- clean Mo(110), C atom (in CH3; bonded to 3 H, and to 3 Mo of the surface; one of 2 alike) of reacted GaMe3 (split into CH3Ga (on Mo) and 2 × CH3 (on Mo)), adsorbate coverage of 0.89 per nm²: r2SCAN ΔSCF on r2SCAN+rVV10 geometries (remark: not checked against measurements; other products may be lower) core-level C 1s binding-energy shift (relative to C bonded to 3 H and Ga in gaseous GaMe3, after adding the adsorbate-free surface's work function) -0.82 eV, initial-state part of the C 1s shift (relative to C bonded to 3 H and Ga in gaseous GaMe3, after adding the adsorbate-free surface's work function) 2.23 eV, final-state (screening) part of the C 1s shift (relative to C bonded to 3 H and Ga in gaseous GaMe3, after adding the adsorbate-free surface's work function) -3.05 eV
- sublimation 1/2 Ga2(NEt2)2(tBu)2Cl2(s) → GaC8ClH19N(g), molecular crystal, sp. gr. P-1, Z(primitive) = 1: rev-vdW-DF2 (remark: this method missed its lab check on differences between like compounds; this functional's sublimation energies depend on the pseudopotentials) static sublimation energy (no vibrations) 168.2 kJ/mol, sublimation enthalpy at 298 K 162.5 kJ/mol
- interstitial O in amorphous In-Ga oxide (In:Ga = 3:1), at a site where it rests at charge 0 as a peroxide ion, with O bonded to Ga at 2.04 Å, In at 2.14 Å, and O bonded to In at 2.16 Å, In at 2.32 Å, In at 2.40 Å: r²SCAN (remark: a learned potential made the glass; not checked against measurements, and a related check on crystals missed; a single hole may be bound too weakly; one site in one model) transition level below conduction band (0/-1) 0.02 eV, transition level below conduction band (-1/-2) 0.74 eV, transition level above valence band (0/-1) 1.30 eV, transition level above valence band (-1/-2) 0.58 eV
- amorphous phase of InGaZnO4 (270 K/ps quench), In atom (bonded to 6 O; 3.91 Å from the defect) at interstitial H (charge -1; as H on metal; nearest metals In at 1.8 Å, Zn at 2.1 Å, In at 2.8 Å, Ga at 3.1 Å and Zn at 3.3 Å): HSE06 on r2SCAN geometries (remark: such values missed their lab check, which had only other elements; a learned potential made the glass; usually not the lowest form at this charge; includes a lasting rearrangement of the glass) quadrupole coupling C_Q of ¹¹⁵In -250 MHz
- Cl substituting for Si at the (211) twin boundary in C11b WSi2, one solute atom per 0.85 nm²: r²SCAN (remark: not checked against measurements) Rice-Wang change in the work of separation per solute atom (negative if embrittling) (solute at its most stable site on either fracture surface) -3.64 eV, change in the work of separation per area (solute at its most stable site on either fracture surface) -0.68 J/m², free-surface segregation energy from a substitutional site in bulk WSi2 (negative if bound) (solute at its most stable site on either fracture surface) -5.58 eV
- one N atom filling a single Ir vacancy 0.6 Å beneath the Si-terminated (011) facet of IrSi, lattice parameters b < a < c, N moves off the lattice site on relaxation: RPBE on rescaled rev-vdW-DF2 geometries (remark: the same calculation in rev-vdW-DF2 missed its lab check on pure metals; reference state: a whole plane shifted sideways, so it may depend on the slab's size) segregation energy (from the like site 3.5 Å deep, negative if this site is favored) -0.16 eV
- bixbyite Y2O3, F-on-O substitution complexed with a F-on-O substitution (F_O–F_O), most stable geometry for each charge state: r²SCAN (remark: the pair may not be bound; its two charges lie on unlike sites or axes; not checked against measurements) transition level above valence band (+2/0) 3.93 eV, pressure coefficient of the transition level's height above the valence band (+2/0) 8 meV/GPa, pressure coefficient of the transition level's depth below the conduction band (+2/0) 19 meV/GPa
- the reaction Ti(CH3CH(CH3)O)4(NH3)* → Ti(CH3CH(CH3)O)4(NH2)* + H* on N/Ti-terminated TiN(100): r2SCAN+rVV10//rev-vdW-DF2 (remark: this method puts whole depositions too far uphill) reaction energy (each species adsorbed separately) -0.18 eV
- otherwise hydrogen-covered 4H-SiC(0001), reaction BH2* → BH* + H* (decomposition of an adsorbed fragment; the group's H moves to a surface Si atom that is two bonds from its site) at two neighbouring top atoms (Si-BH2 and bare Si), in-plane supercell area 0.98 nm²: r2SCAN+rVV10 zero-point correction to the activation barrier -0.07 eV, zero-point correction to the reaction energy -0.05 eV
- diamond cubic Si, vanadium in an interstitial position, charge +1, spin 2, about D2d symmetry, nucleus: Si with 4 Si at 2.33 to 2.35 Å, 4.81 Å from the atom with the most spin, mean of 4 alike: HSE (remark: the ground state is unsure; the isotropic part lacks core polarization) isotropic ²⁹Si hyperfine coupling a -5.13 MHz, axial ²⁹Si hyperfine coupling b (A∥ = a + 2b) -0.26 MHz
- amorphous-phase Ta2O5, one H2O molecule: transition-state theory on r2SCAN on r2SCAN+rVV10 geometries (remark: not checked against measurements; a learned potential made the glass; for the intact gas, which may also react with the glass; uncertain by an order of magnitude or more; a real film may be far more permeable; in some cells a lower path may be missing, or the top is approximate, as no saddle converged, or the gas reacts beyond the saddle, or one of the path's saddles is unconfirmed, so the barrier may be too low) log10 of the permeability in mol/(m s Pa) (dilute gas, 200 °C, median over 5 cells) -29.2, log10 of the permeability in mol/(m s Pa) (dilute gas, 400 °C, median over 5 cells) -25.1
- free-standing (001)-oriented anatase TiO2 film (I41/amd, 6 cation layers thick), 2×2 cell, with 1 × (3 O replaced by 2 N) on each face per 57 Å² cell: one-shot HSE06 on r2SCAN+rVV10 orbitals and geometries (remark: not checked against measurements; one-shot gaps come out too wide in this compound; the k-mesh can miss a band edge) electron affinity (mean of both faces) 3.80 eV, theoretical band gap (counting any surface states) 3.39 eV
- β-Si3N4(0001) with 6.0 NH2/nm² and 6.0 NH/nm², band of the symmetric C-H stretch of CH3 bonded to Si (2 modes per cell) at the reacting site after the step N-H* + SiMe3(NMe2) → N-SiMe2(NMe2)* + CH4, 1.5 nm² per periodic cell: r2SCAN+rVV10 (remark: such values missed their lab check in r2SCAN+rVV10; the product may have lower forms) harmonic wavenumber (intensity-weighted mean) 3002 cm-1, anharmonic wavenumber (Morse estimate) 2873 cm-1, harmonic wavenumber with D in place of H 2156 cm-1
- AlN in the flat-layer P6_3/mmc-type hexagonal structure (planarity imposed), 16.7% of cation sites occupied by Yb, fully relaxed, single Al40Yb8N48 SQS: r2SCAN+rVV10 (remark: not checked against measurements) energy relative to the wurtzite phase 213.4 meV per formula unit
- bare, unpassivated (110) NiAl, N atom (bonded to 3 C, and to Al of the surface) of intact adsorbed NMe3, adsorbate coverage of 1.08 per nm²: r2SCAN on r2SCAN+rVV10 geometries (remark: the hole is probably overscreened in this small cell) Bader charge of N (with the core hole, counting its charge) -1.20 e, adsorbate's gain of Bader electrons with the core hole (which overstates the charge transfer) 0.28
- dried amorphous SiO2, with strained, exposed Si and 1.4 free OH per nm², surface O atom (bonded to Si, and to Hf of the adsorbate; 0.1 Å above the adsorbate-free surface's top heavy atom) beside reacted HfCp2Me2 (split into C11H13Hf (on O) and CH3 (on Si)), coverage 0.69 per nm²: HSE06 ΔSCF on r2SCAN+rVV10 geometries (remark: its lab check passed, but had no case like this; one small patch, and a learned potential made the glass; the surface is metastable, as it has a lower form; other products may be lower) core-level O 1s binding energy (from the vacuum level of the adsorbate-free surface, calibrated to one measured line) 536.32 eV, core-level O 1s binding-energy shift (relative to the substrate's own line) -1.84 eV